Task: estimate the DFT-PBEsol result for the band of the antisymmetric O-C stretch of CH bonded to two O (mixed with the bend of CH bonded to two O; one mode per cell) at the reacting site after the step O-Ru(C5H5)* + HCOOH → O-Ru(O2CH)* + CpH (earlier: RuCp2 binds at O-H and loses Cp as CpH) on α-cristobalite SiO2(101) with a single-silanol density of 4.9 nm⁻² (1.6 nm² cell) (remark: the product may have lower forms).
Answer: bond length averaged over the stretching bonds 1.273 angstrom